Calculated properties

DFT (r2SCAN) run on NiAs-type ScTe (space group P63/mmc), In substituting for Sc, 1 in 18 finished: substitution energy = 2.18 eV
DFT-PBEsol run on Nb6Mg3O11 (space group P-3m1, #164), Y substitutional on Mg (6-fold site), 1 in every 6 substituted finished: substitution energy = -0.42 eV
DFT (r2SCAN) run on Mo3WTaN5 (space group P3m1, #156), Cr substitutional on W, 1 in every 4 substituted (remark: doubtful) finished: substitution energy = -1.10 eV
DFT (r2SCAN) run on chalcopyrite InCuS2 (space group I-42d, #122), Ta substitutional on In, 1 in every 8 substituted finished: substitution energy = 0.99 eV
SevenNet-0 (machine-learned potential) run on Nb2TiC2 (space group C2/c, #15), Si substitutional on C, 1 in every 12 substituted finished: substitution energy = 2.39 eV
OFR2 run on BeAl2SiN4 (space group I-42m), Ga substituting for Al, 1 in 16 (remark: doubtful: it includes the strain energy of another functional's geometry) finished: substitution energy = 1.76 eV
DFT (r2SCAN) run on Zr2N2Te (space group P6_3/mmc, #194), Cl substitutional on Te, 1 in every 6 substituted finished: substitution energy = -1.47 eV
WC run on FeAl3Si2 (space group Pbcn), Zn substituting for Fe, 1 in 4 (remark: doubtful: it includes the strain energy of another functional's geometry) finished: substitution energy = 3.22 eV
DFT (r2SCAN) run on Cd2GeAs4 (space group Pnma, #62), Mn substitutional on Cd, 1 in every 8 substituted finished: substitution energy = -0.13 eV
PET-OMat-S (machine-learned potential) run on MoTa2Ti (space group Immm, #71), W substitutional on Ta, 1 in every 18 substituted finished: substitution energy = -0.11 eV
DFT-PBEsol run on Sc4Hf3TaN8 (space group R-3m), S substituting for N (next to 3 Hf and 3 Sc), 1 in 16 finished: substitution energy = 2.62 eV
MS-PBEl run on L12 Ir3Ti, vanadium substitutional on Ti, 1 in every 8 substituted (remark: doubtful: it includes the strain energy of another functional's geometry) finished: substitution energy = 0.75 eV
r²SCAN+SOC run on ordered Mg2PdGa0.5Al0.5 (space group P-6m2, #187), In substitutional on Pd (next to 3 Al and 8 Mg), 1 in every 8 substituted (remark: doubtful) finished: substitution energy = 2.07 eV
hybrid DFT (HSE06) run on WFr2OCl5 (space group I4mm, #107), N substitutional on O, 1 in every 4 substituted (remark: doubtful: it includes the strain energy of another functional's geometry) finished: substitution energy = 2.79 eV
hybrid DFT (HSE06) run on double perovskite La2MgGeO6, Ca substitutional on La, 1 in every 8 substituted (remark: doubtful: it includes the strain energy of another functional's geometry) finished: substitution energy = 4.81 eV
DFT-PBEsol run on fluorite CeO2, H substitutional on O, 1 in every 32 substituted finished: substitution energy = 3.41 eV